With rev-vdW-DF2, we obtain for the reaction Si3H8* → SiH3SiH2* + SiH3* on Ru/Si-terminated CsCl-type RuSi(110) precovered with 14.4 Si per nm² (0.97 nm² cell) (remark: this method missed its lab check on clean surfaces' barriers; the surface itself rearranges) a reverse activation barrier from the separately adsorbed products of 1.63 eV.
With RPBE//rev-vdW-DF2, we obtain for CH3OH* → CH3* + OH* on CH2CHCH2/Rh(111) (CH2CHCH2 precoverage = 3.0 nm⁻²) (lateral cell area: 1.01 nm²) (remark: a lower path, on which other bonds change too, may exist) a reverse activation barrier from the separately adsorbed products of 1.91 eV and an energy of the activated complex relative to the reactant in the gas phase of 2.58 eV.
With RPBE//rev-vdW-DF2, we obtain for the reaction SiH2Cl2* → SiH2Cl* + Cl* on Co/Si-terminated CoSi(100) precovered with 13.7 Si per nm² (1.17 nm² cell) a reverse activation barrier from the separately adsorbed products of 2.04 eV and an energy of the activated complex relative to the reactant in the gas phase of 0.97 eV.
Calculations on SiH2I2* → SiHI2* + H*, Ni/Si-terminated NiSi(111), 1.3 iPr-amd nm⁻² precoverage (1.54 nm² cell, iPr-amd: N,N'-diisopropylacetamidinate) with r2SCAN+rVV10//rev-vdW-DF2 (remark: the same calculation in rev-vdW-DF2 missed its lab check on clean surfaces' barriers; the top lies below the separated reactants or products) yield a reverse activation barrier from the separately adsorbed products of 1.34 eV.
With optB88-vdW//rev-vdW-DF2, we obtain for the surface reaction SiH2I2_ad → SiH2I_ad + I_ad on Si-terminated MoSi2(112) (tetragonal phase) in the presence of 8.1 coadsorbed Cl per nm² (lateral cell area: 1.24 nm²) (remark: the same calculation in rev-vdW-DF2 missed its lab check on clean surfaces' barriers; the surface itself rearranges; the layer rearranges into a higher form than its reference, and a lower one may exist; the layer rearranges into a lower form than its reference; the layer has a lower arrangement that the search missed; may include a further rebuilding of the surface; the barrier may be too low, as DFT didn't follow the whole path) a reverse activation barrier from the separately adsorbed products of 1.04 eV.
Calculations on dissociation of adsorbed SiH3Cl into SiH3* and Cl* on Ni-terminated δ-Ni2Si(100) (lattice parameters b < a < c) bearing 13.4 Si atoms per nm² (lateral cell area: 1.05 nm²) with RPBE//rev-vdW-DF2 (remark: the surface itself rearranges) yield a reverse activation barrier from the separately adsorbed products of 2.11 eV.
With RPBE//rev-vdW-DF2, we obtain for the reaction Si3H8* → SiH3SiH2* + SiH3* on Si-terminated IrSi(011) (axes b < a < c) precovered with 8.9 Cl per nm² (lateral cell area: 1.57 nm²) (remark: only an estimate, as no saddle converged) a reverse activation barrier from the separately adsorbed products of 3.30 eV and an energy of the activated complex relative to the reactant in the gas phase of 3.08 eV.
Calculations on the reaction HCOOH* → CHOH* + O* on Ru(10-15) precovered with 1.8 PhEt per nm² (1.69 nm² cell, PhEt: ethylbenzene) with optB88-vdW//rev-vdW-DF2 (remark: the same calculation in rev-vdW-DF2 missed its lab check on clean surfaces' barriers) yield a reverse activation barrier from the separately adsorbed products of 1.43 eV.
With rev-vdW-DF2, we obtain for SiH2Cl2* → SiHCl2* + H* on Br-precovered, Si-terminated Mo3Si(110) (7.4 Br/nm²) (lateral cell area: 1.35 nm²) (remark: this method missed its lab check on clean surfaces' barriers; an adsorbed state may be short-lived; the saddle has no imaginary mode on a rigid slab; the layer rearranges into a higher form than its reference, and a lower one may exist) a reverse activation barrier from the separately adsorbed products of 0.17 eV.